NiPd₂Sc₃ [No. 164]; r2SCAN; a-axis length 4.597 angstrom; c-axis lattice parameter 11.26 angstrom; density 6.551 g cm⁻³; mean nearest-neighbor separation 2.777 angstrom; min. internuclear distance 2.751 angstrom
Pt₉Y₂Sb [No. 123], Ti-on-Y substitution (Ti_Y), substituted fraction x = 1/4; r2SCAN; a-axis length 4.052 angstrom; c-axis lattice parameter 12.15 angstrom; average distance from the dopant site to its 12 nearest neighbors 2.808 angstrom; change in average atomic volume -2.058 %
Sr2Zn2As3 [C2/m], Al substituting for Zn (site 1 of 2), 1 in 12; r2SCAN; a-axis length 16.21 angstrom; b lattice parameter 4.287 angstrom; c-axis lattice parameter 11.99 angstrom; average distance from the dopant site to its 4 nearest neighbors 2.513 angstrom; change in average atomic volume 0.374 %
ordered Cd₀.₈₇₅Zn₀.₁₂₅S₀.₂₅Se₀.₇₅ [No. 6]; HSE06; a-axis length 7.388 angstrom; b lattice parameter 4.254 angstrom; c-axis lattice parameter 14.11 angstrom
MgCd2ZnSe4 [P3m1]; r2SCAN; a-axis length 4.216 angstrom; c-axis lattice parameter 13.86 angstrom
RbNbS3 [Cmc21]; PBEsol; a-axis length 7.024 angstrom; b lattice parameter 12.13 angstrom; c-axis lattice parameter 5.885 angstrom; density 3.637 g cm⁻³; mean nearest-neighbor separation 2.539 angstrom; min. internuclear distance 2.259 angstrom
wurtz-stannite CdAg₂GeS₄, Br-on-S substitution (Br_S) (site 2 of 3), substituted fraction x = 1/16; r2SCAN; a-axis length 7.769 angstrom; b lattice parameter 7.103 angstrom; c-axis lattice parameter 6.789 angstrom; average distance from the dopant site to its 4 nearest neighbors 2.809 angstrom; change in average atomic volume 1.850 %
wurtzite cadmium telluride [No. 186], Zr-on-Cd substitution (Zr_Cd), substituted fraction x = 1/18; r2SCAN; a-axis length 4.646 angstrom; c-axis lattice parameter 7.614 angstrom; average distance from the dopant site to its 4 nearest neighbors 2.870 angstrom; change in average atomic volume 0.869 %
rock-salt cadmium selenide, Pb-on-Cd substitution (Pb_Cd), substituted fraction x = 1/16; r2SCAN; a-axis length 5.720 angstrom; average distance from the dopant site to its 6 nearest neighbors 2.965 angstrom; change in average atomic volume 1.557 %
Zn₄PtMg₅ [No. 123]; r2SCAN (remark: doubtful: the k-mesh, or the interpolation on it, may be too coarse); a-axis length 3.271 angstrom; c-axis lattice parameter 15.82 angstrom
La₃GeS₂ [No. 164]; r2SCAN; a-axis length 4.303 angstrom; c-axis lattice parameter 10.33 angstrom; density 5.545 g cm⁻³; mean nearest-neighbor separation 2.993 angstrom; min. internuclear distance 2.966 angstrom
Pt₅Co [No. 38], Pd-on-Pt substitution (Pd_Pt) (site 3 of 5), substituted fraction x = 1/30; PBEsol; a-axis length 4.539 angstrom; b lattice parameter 2.717 angstrom; c-axis lattice parameter 14.12 angstrom; average distance from the dopant site to its 12 nearest neighbors 2.723 angstrom; change in average atomic volume -0.130 %
SnZrRa₂O₆ [No. 225], K-on-Ra substitution (K_Ra), substituted fraction x = 1/8; r2SCAN; a-axis length 8.406 angstrom; average distance from the dopant site to its 12 nearest neighbors 2.995 angstrom; change in average atomic volume -0.503 %
Al₉Fe₂Ba [No. 191], Mn-on-Fe substitution (Mn_Fe), 16.7% Mn-doped; PBEsol; a-axis length 7.968 angstrom; c-axis lattice parameter 3.885 angstrom; average distance from the dopant site to its 9 nearest neighbors 2.476 angstrom; change in average atomic volume 0.443 %
ilmenite-type magnesium metagermanate; PBEsol; a-axis length 4.962 angstrom; c-axis lattice parameter 13.77 angstrom [experimental value: a = 4.936, c = 13.76 Å (ilmenite)]
Al₄In₂As₃Sb₃ [No. 8]; HSE06; a-axis length 22.26 angstrom; b lattice parameter 4.283 angstrom; c-axis lattice parameter 7.417 angstrom; interaxial angle β in the conventional cell 109.5 °
Y₄O [No. 221], Lu-on-Y substitution (Lu_Y) (12-fold site), substituted fraction x = 1/32; r2SCAN; a-axis length 4.961 angstrom; average distance from the dopant site to its 12 nearest neighbors 3.494 angstrom; change in average atomic volume -0.297 %
ordered Ta₀.₂Nb₀.₈ [No. 87], Ti-on-Ta substitution (Ti_Ta), substituted fraction x = 1/5; r2SCAN; a-axis length 7.386 angstrom; c-axis lattice parameter 3.296 angstrom; average distance from the dopant site to its 8 nearest neighbors 2.877 angstrom; change in average atomic volume -0.241 %
ZnBi2F8 [C2/m]; HSE06; a-axis length 9.917 angstrom; b lattice parameter 7.308 angstrom; c-axis lattice parameter 4.812 angstrom; density 6.466 g cm⁻³; mean nearest-neighbor separation 2.082 angstrom; interaxial angle β in the conventional cell 110.7 °
ordered Cd₀.₅Zn₀.₅S₀.₂₅Se₀.₇₅ [No. 38]; r2SCAN; a-axis length 4.087 angstrom; b lattice parameter 8.225 angstrom; c-axis lattice parameter 11.79 angstrom
magnesium aluminate [No. 141], Pt-on-Al substitution (Pt_Al), substituted fraction x = 1/8; r2SCAN; a-axis length 5.796 angstrom; c-axis lattice parameter 8.131 angstrom; average distance from the dopant site to its 6 nearest neighbors 2.118 angstrom; change in average atomic volume 3.606 %
ordered WSSe₀.₅Te₀.₅ [No. 156], Bi-on-Te substitution (Bi_Te) (site 2 of 2), substituted fraction x = 1/6; r2SCAN+rVV10; a-axis length 3.272 angstrom; c-axis lattice parameter 26.49 angstrom; average distance from the dopant site to its 3 nearest neighbors 2.888 angstrom; change in average atomic volume 0.139 %
Al₄ZnAg₃Sr₂ [No. 115], Pb-on-Al substitution (Pb_Al) (site 1 of 3), 25% Pb-doped; PBEsol; a-axis length 4.505 angstrom; c-axis lattice parameter 11.06 angstrom; average distance from the dopant site to its 4 nearest neighbors 2.819 angstrom; change in average atomic volume 6.230 %
SnPbSSe [No. 11]; HSE06; a-axis length 7.431 angstrom; b lattice parameter 4.249 angstrom; c-axis lattice parameter 7.512 angstrom; density 6.540 g cm⁻³; mean nearest-neighbor separation 2.761 angstrom; interaxial angle β in the conventional cell 110.7 °